First-principles data

Calculations on Ir(CH2CHCH2)3 adsorbed on Ir(211) precovered with 7.7 NH per nm² (1.82 nm² cell) with r2SCAN+rVV10//rev-vdW-DF2 (remark: a rough estimate, and no saddle) yield an energy to press the molecule through the layer, relative to the gas of -0.09 eV. Calculations on CoCp(CO)2 adsorbed on Co/Si-terminated CoSi(100) precovered with 5.1 I per nm² (1.56 nm² cell) with optB88-vdW//rev-vdW-DF2 (remark: a rough estimate, and no saddle) yield an energy to press the molecule through the layer, relative to the gas of 0.96 eV.